## Ce1 Fe2 Si2 (I4/mmm)
r²SCAN results
linear strain along a (%) per 1% increase in volume: 0.34
Δc/c0 in percent at a ΔV/V0 of 1%: 0.33

## MnB4 (Immm)
r²SCAN results
linear strain along a (%) per 1% increase in volume: 0.39
axial strain εb (%) at a volume strain of 1%: 0.39
Δc/c0 in percent at a ΔV/V0 of 1%: 0.22

## ordered Hf₀.₂₅Ti₀.₇₅N (Cmmm)
r²SCAN results
linear strain along a (%) per 1% increase in volume: 0.33
axial strain εb (%) at a volume strain of 1%: 0.32
Δc/c0 in percent at a ΔV/V0 of 1%: 0.34

## Pt1 Te1 (R3̄m)
r²SCAN+rVV10 results
linear strain along a (%) per 1% increase in volume: 0.15
Δc/c0 in percent at a ΔV/V0 of 1%: 0.69

## O12 Pb4 Ti3 Zr1 (I4mm)
r²SCAN results
linear strain along a (%) per 1% increase in volume: -0.11
Δc/c0 in percent at a ΔV/V0 of 1%: 1.22

## In1 P1 S3 Se1 (P1)
r²SCAN+rVV10 results
linear strain along a (%) per 1% increase in volume: 0.42
axial strain εb (%) at a volume strain of 1%: 0.51
Δc/c0 in percent at a ΔV/V0 of 1%: 0.25

## ordered W₀.₅Mo₀.₅Se₂ (Cmm2)
r²SCAN+rVV10 results
linear strain along a (%) per 1% increase in volume: 0.08
axial strain εb (%) at a volume strain of 1%: 0.79
Δc/c0 in percent at a ΔV/V0 of 1%: 0.13

## O2 Sr1 (Pnma)
r²SCAN results
linear strain along a (%) per 1% increase in volume: 0.32
axial strain εb (%) at a volume strain of 1%: 0.19
Δc/c0 in percent at a ΔV/V0 of 1%: 0.49

## β-Al2TiO5 (Cmcm)
r²SCAN results
linear strain along a (%) per 1% increase in volume: 0.20
axial strain εb (%) at a volume strain of 1%: 0.38
Δc/c0 in percent at a ΔV/V0 of 1%: 0.43

## ordered SbTe₀.₅S₂.₅ (Cmcm)
r²SCAN+rVV10 results
linear strain along a (%) per 1% increase in volume: 0.07
axial strain εb (%) at a volume strain of 1%: 0.80
Δc/c0 in percent at a ΔV/V0 of 1%: 0.13

## MnTa4S8 (P63/mmc)
r²SCAN results
linear strain along a (%) per 1% increase in volume: 0.18
Δc/c0 in percent at a ΔV/V0 of 1%: 0.65

## As1 Au3 S3 (R3c)
r²SCAN results
linear strain along a (%) per 1% increase in volume: 0.32
Δc/c0 in percent at a ΔV/V0 of 1%: 0.36

## L10 TiIr
r²SCAN results
linear strain along a (%) per 1% increase in volume: 0.33
Δc/c0 in percent at a ΔV/V0 of 1%: 0.34

## tetragonal perovskite SrTaO₂N
r²SCAN results
remark: In frozen waves, with the same functional and other k-points, the mode nearest to the one at 62i cm⁻¹ lies at 44i, so that frequency is doubtful
linear strain along a (%) per 1% increase in volume: 0.39
Δc/c0 in percent at a ΔV/V0 of 1%: 0.21

## YFe4Al8 (I4/mmm)
r²SCAN results
linear strain along a (%) per 1% increase in volume: 0.33
Δc/c0 in percent at a ΔV/V0 of 1%: 0.34

## Ru3 W1 (Pmmn)
r²SCAN results
linear strain along a (%) per 1% increase in volume: 0.30
axial strain εb (%) at a volume strain of 1%: 0.35
Δc/c0 in percent at a ΔV/V0 of 1%: 0.35

## β-CaB₄O₇
r²SCAN results
linear strain along a (%) per 1% increase in volume: 0.39
axial strain εb (%) at a volume strain of 1%: 0.32
Δc/c0 in percent at a ΔV/V0 of 1%: 0.29

## O12 Te1 Y6 (R3̄)
r²SCAN results
linear strain along a (%) per 1% increase in volume: 0.33
Δc/c0 in percent at a ΔV/V0 of 1%: 0.34

## B1 F1 Mg2 O3 (Pnma)
r²SCAN results
linear strain along a (%) per 1% increase in volume: 0.27
axial strain εb (%) at a volume strain of 1%: 0.45
Δc/c0 in percent at a ΔV/V0 of 1%: 0.29

## Li8SnO6 (R-3)
r²SCAN results
linear strain along a (%) per 1% increase in volume: 0.33
Δc/c0 in percent at a ΔV/V0 of 1%: 0.33

## Rb1 S2 Tm1 (R3̄m)
r²SCAN+rVV10 results
linear strain along a (%) per 1% increase in volume: 0.33
Δc/c0 in percent at a ΔV/V0 of 1%: 0.34

## P1 Sr1 (P6̄2m)
r²SCAN+rVV10 results
linear strain along a (%) per 1% increase in volume: 0.33
Δc/c0 in percent at a ΔV/V0 of 1%: 0.34

## dehydroxylated pyrophyllite (Al₂Si₄O₁₁)
r²SCAN+rVV10 results
linear strain along a (%) per 1% increase in volume: 0.17
axial strain εb (%) at a volume strain of 1%: 0.13
Δc/c0 in percent at a ΔV/V0 of 1%: 0.66

## Au2 Ba5 O8 (I4/mmm)
r²SCAN results
linear strain along a (%) per 1% increase in volume: 0.31
Δc/c0 in percent at a ΔV/V0 of 1%: 0.38

## delta′-NbN
r²SCAN results
linear strain along a (%) per 1% increase in volume: 0.33
Δc/c0 in percent at a ΔV/V0 of 1%: 0.33

## CeCo4B4-type DyRh₄B₄
r²SCAN results
linear strain along a (%) per 1% increase in volume: 0.33
Δc/c0 in percent at a ΔV/V0 of 1%: 0.34

## Hf (P6₃/mmc)
r²SCAN results
linear strain along a (%) per 1% increase in volume: 0.32
Δc/c0 in percent at a ΔV/V0 of 1%: 0.37

## Nb6 O16 Sr1 (Amm2)
r²SCAN results
linear strain along a (%) per 1% increase in volume: 0.21
axial strain εb (%) at a volume strain of 1%: 0.44
Δc/c0 in percent at a ΔV/V0 of 1%: 0.35

## Ba3 Mo1 Nb2 O9 (P3̄m1)
r²SCAN+U results
linear strain along a (%) per 1% increase in volume: 0.34
Δc/c0 in percent at a ΔV/V0 of 1%: 0.33

## Fe2 Na3 S4 (Pnma)
r²SCAN results
linear strain along a (%) per 1% increase in volume: 0.34
axial strain εb (%) at a volume strain of 1%: 0.25
Δc/c0 in percent at a ΔV/V0 of 1%: 0.41

## Bi2 S1 Se2 (R3̄m)
r²SCAN+rVV10 results
linear strain along a (%) per 1% increase in volume: 0.15
Δc/c0 in percent at a ΔV/V0 of 1%: 0.70

## In1 Mo1 O4 (Cmmm)
r²SCAN+U results
linear strain along a (%) per 1% increase in volume: 0.33
axial strain εb (%) at a volume strain of 1%: 0.47
Δc/c0 in percent at a ΔV/V0 of 1%: 0.20